Simulation summary

According to transition-state theory on rev-vdW-DF2//r²SCAN+rVV10, the reaction Si3H8(g) → SiH(SiH3)2* + H* (dissociative adsorption) at the two atoms of one dimer (bare Si and bare Si) on otherwise Cl-covered Si(001)-2×1 (2.36 nm² cell) (remark: r2SCAN+rVV10 missed its lab check on barriers) has a log10 of the rate of crossing the barrier in s⁻¹ (from the gas at 1 Torr, per free site, 400 °C) of 4.2, a log10 of the rate of crossing the barrier in s⁻¹ (from the gas at 1 Torr, per free site, 600 °C) of 3.5, a log10 of the rate of crossing the barrier in s⁻¹ (from the gas at 1 Torr, per free site, 800 °C) of 3.0, a log10 of the rate of crossing the barrier in s⁻¹ (from the gas at 1 Torr, per free site, 1000 °C) of 2.7, a log10 of the rate constant of crossing the barrier in s⁻¹ (from the adsorbed state, 400 °C) of 11.2 and a log10 of the rate constant of crossing the barrier in s⁻¹ (from the adsorbed state, 600 °C) of 11.6.

According to transition-state theory on rev-vdW-DF2//r²SCAN+rVV10, the etch step (*O)3SiF + HCOOH(g) → (*O)2SiF(OCHO) + *OH (HCOOH breaking the Si-O back bond) on α-cristobalite SiO2(101) slab terminated by 4.9 single Si–OH groups per nm² of surface (A_cell = 1.63 nm²) (remark: r2SCAN+rVV10 missed its lab check on barriers) has a log10 of the rate of crossing the barrier in s⁻¹ (from the gas at 1 Torr, per free site, 25 °C) of -13.0, a log10 of the rate of crossing the barrier in s⁻¹ (from the gas at 1 Torr, per free site, 250 °C) of -6.9, a log10 of the rate of crossing the barrier in s⁻¹ (from the gas at 1 Torr, per free site, 600 °C) of -3.4, a log10 of the rate constant of crossing the barrier in s⁻¹ (from the adsorbed state, 25 °C) of -11.5, a log10 of the rate constant of crossing the barrier in s⁻¹ (from the adsorbed state, 250 °C) of -1.3 and a log10 of the rate constant of crossing the barrier in s⁻¹ (from the adsorbed state, 600 °C) of 4.2.